Simulation summary

With ωB97M-V/C-PCM//B3LYP-D4, we obtain for F⁻-mediated splitting of Sc(OH)2(H2O)-NHSc(OH)2(H2O) (ScN model cluster) at its Sc–N bond under aqueous conditions (3 extra explicit H2O, [etchant] = 1 M, incoming ligand coordinates to the metal first) (remark: this method missed its lab check; the change with temperature is unreliable; the metal has fewer neighbors than in many solids, so may react far more easily than its film; the metal may hold too few waters; ωB97M-V's barriers on metals are below measured ones; forms with a further bridge, which can be much lower, were left out) a log10 of the Eyring rate per bond in s⁻¹ (80 °C, 1 mol/L of etchant) of 4.8.
Calculations on the wet-etch step in which liquid water breaks the Si-C bond of Si(OH)3-C(SiH3)3 (cluster model for SiC or SiCO) (adduct-free direct route in pure H₂O, 3 explicit waters in addition to the reactants) with r2SCAN-D4/SMD//B3LYP-D4 (remark: this method missed its lab check; the change with temperature is unreliable) yield a log10 of the Eyring rate per bond in s⁻¹ (80 °C, in pure water) of -4.7 and a log10 of the Eyring rate per bond in s⁻¹ (160 °C, in pure water) of -3.1.
With LC-ωPBE-D3(BJ)/SMD//B3LYP-D4, we obtain for the aqueous cleavage of the Si-O bond of SiF3-OSiH3 (a cluster model of SiO2) by water (3 further explicit waters, in pure water, associative path) (remark: this method missed its lab check; the change with temperature is unreliable) a log10 of the Eyring rate per bond in s⁻¹ (80 °C, in pure water) of 7.0 and a log10 of the Eyring rate per bond in s⁻¹ (160 °C, in pure water) of 6.8.
With ωB97M-V/C-PCM//B3LYP-D4, we obtain for the aqueous oxidation of the Si-Si bond of Si(OH)-Si across the dimer of a nine-atom cage cut from Si(100) and capped with H (a cluster model of silicon) by peracetic acid (with 3 extra water molecules treated explicitly, 1 mol L⁻¹ etchant, oxidation via a multistep mechanism) (remark: this method missed its lab check; the change with temperature is unreliable) a log10 of the Eyring rate per bond in s⁻¹ (80 °C, 1 mol/L of etchant) of -1.8.
Calculations on the aqueous-phase reaction of HF with SiH2(NH2)–NHSiH3 (hydrogen-rich nitride or polysilazane cluster model) that breaks the Si–N bond (with 3 extra explicit water molecules and 1 M etchant, via an associative route) with ωB97M-V/C-PCM//B3LYP-D4 (remark: this method missed its lab check; the change with temperature is unreliable; probably overstates the barrier, as another protonated group would leave first; ωB97M-V's Si-N barriers are far below those from measured etch rates) yield a log10 of the Eyring rate per bond in s⁻¹ (80 °C, 1 mol/L of etchant) of 3.3.
With LC-ωPBE-D3(BJ)/SMD//B3LYP-D4, we obtain for the splitting of the Si-H bond of the SiGe model compound Si(GeH3)(OH)2-H by the F⁻ anion in water (with 3 extra explicit water molecules and 1 M etchant, via an associative route) (remark: this method missed its lab check; the change with temperature is unreliable) a log10 of the Eyring rate per bond in s⁻¹ (80 °C, 1 mol/L of etchant) of -0.7.
With ωB97M-V/C-PCM//B3LYP-D4, we obtain for the aqueous cleavage of the Si-Si bond of Si(OH)3-SiH3 (a cluster model of silicon) by water (helped by HF) (3 further explicit waters, etchant at 1 mol/L, associative path) (remark: this method missed its lab check; the change with temperature is unreliable) a log10 of the Eyring rate per bond in s⁻¹ (80 °C, 1 mol/L of etchant) of -5.4.
Calculations on the aqueous cleavage of the Si-O bond of SiH2(SiH3)-OH (a cluster model of silicon) by F⁻ (with 3 extra explicit water molecules and 1 M etchant, via an associative route) with r2SCAN-D4/SMD//B3LYP-D4 (remark: this method missed its lab check; the change with temperature is unreliable; rough, as its top isn't a saddle) yield a log10 of the Eyring rate per bond in s⁻¹ (80 °C, 1 mol/L of etchant) of 0.1.
Calculations on the cleavage of the Si–C bond in Si(OH)3-CH2SiH3 (model cluster for SiC or SiCO) by aqueous F⁻ (with 4 extra explicit water molecules and 1 M etchant, via an associative route) with PBE0-D3(BJ)/SMD//B3LYP-D4 (remark: this method missed its lab check; the change with temperature is unreliable) yield a log10 of the Eyring rate per bond in s⁻¹ (80 °C, 1 mol/L of etchant) of -8.8.
With ωB97M-V/C-PCM//B3LYP-D4, we obtain for the Sn–O bond-breaking reaction of Sn(OH)3-OSn(OH)3 (SnO2 cluster model) in water with NH2OH as the O-nucleophile (3 extra explicit H2O, [etchant] = 1 M, incoming ligand coordinates to the metal first) (remark: this method missed its lab check; the change with temperature is unreliable; the metal has fewer neighbors than in many solids, so may react far more easily than its film; the metal may hold too few waters; ωB97M-V's barriers on metals are below measured ones; forms with a further bridge, which can be much lower, were left out) a log10 of the Eyring rate per bond in s⁻¹ (80 °C, 1 mol/L of etchant) of 3.0.
With LC-ωPBE-D3(BJ)/SMD//B3LYP-D4, we obtain for the aqueous cleavage of the Si-N bond of Si(SiH3)(NH2)2-NHSiH3 (a cluster model of silicon-rich nitride) by F⁻ (with 3 extra explicit water molecules and 1 M etchant, via an associative route) (remark: this method missed its lab check; the change with temperature is unreliable; the vibrations don't confirm a saddle; ωB97M-V's Si-N barriers are far below those from measured etch rates) a log10 of the Eyring rate per bond in s⁻¹ (80 °C, 1 mol/L of etchant) of -1.5.
With LC-ωPBE-D3(BJ)/SMD//B3LYP-D4, we obtain for the aqueous Sn(OH)2F-OSn(OH)3 + HF reaction (Sn–O cleavage, SnO2 cluster model) (3 extra explicit H2O, [etchant] = 1 M, incoming ligand coordinates to the metal first) (remark: this method missed its lab check; the change with temperature is unreliable; rough, as its top isn't a saddle; the metal has fewer neighbors than in many solids, so may react far more easily than its film; the metal may hold too few waters; ωB97M-V's barriers on metals are below measured ones; forms with a further bridge, which can be much lower, were left out) a log10 of the Eyring rate per bond in s⁻¹ (80 °C, 1 mol/L of etchant) of 4.0.
Calculations on Ga–Sb oxidation by Br2(aq) in GaSb modeled as the GaCl2(H2O)-SbH2 cluster (with 3 extra water molecules treated explicitly, 1 mol L⁻¹ etchant, oxidation via a multistep mechanism) with LC-ωPBE-D3(BJ)/SMD//B3LYP-D4 (remark: this method missed its lab check; the change with temperature is unreliable; rough, as its top isn't a saddle; B3LYP-D4 and ωB97M-V disagree, so the saddle may be misplaced; the metal has fewer neighbors than in many solids, so may react far more easily than its film; the metal may hold too few waters; ωB97M-V's barriers on metals are below measured ones) yield a log10 of the Eyring rate per bond in s⁻¹ (80 °C, 1 mol/L of etchant) of 7.5.
With r2SCAN-D4/SMD//B3LYP-D4, we obtain for the aqueous cleavage of the Si-N bond of Si(OH)3-N(SiH3)2 (a cluster model of silicon nitride) by water (helped by NH4⁺) (with 3 extra explicit water molecules and 1 M etchant, via an associative route) (remark: this method missed its lab check; the change with temperature is unreliable; ωB97M-V's Si-N barriers are far below those from measured etch rates) a log10 of the Eyring rate per bond in s⁻¹ (80 °C, 1 mol/L of etchant) of -1.9.
Calculations on the aqueous YF2(H2O)-OY(OH)2(H2O) + HCl reaction (Y–O cleavage, Y2O3 cluster model) (explicit solvation by 3 extra waters, 1 molar etchant in preassociated form, bond from metal to entering group formed first) with r2SCAN-D4/SMD//B3LYP-D4 (remark: this method missed its lab check; the change with temperature is unreliable; rough, as its top isn't a saddle; the metal has fewer neighbors than in many solids, so may react far more easily than its film; the metal may hold too few waters; ωB97M-V's barriers on metals are below measured ones; forms with a further bridge, which can be much lower, were left out) yield a log10 of the Eyring rate per bond in s⁻¹ (80 °C, 1 mol/L of preassociated etchant) of 7.0.
Calculations on the rupture of the Si–N bond of Si(NH2)2(OH)-NHSiH3 (a molecular model of silicon nitride) by a water molecule aided by the H2PO4⁻ anion under aqueous conditions (with 3 extra explicit water molecules and 1 M etchant, via an associative route) with ωB97M-V/C-PCM//B3LYP-D4 (remark: this method missed its lab check; the change with temperature is unreliable; probably overstates the barrier, as another protonated group would leave first; ωB97M-V's Si-N barriers are far below those from measured etch rates) yield a log10 of the Eyring rate per bond in s⁻¹ (80 °C, 1 mol/L of etchant) of 4.9 and a log10 of the Eyring rate per bond in s⁻¹ (160 °C, 1 mol/L of etchant) of 4.7.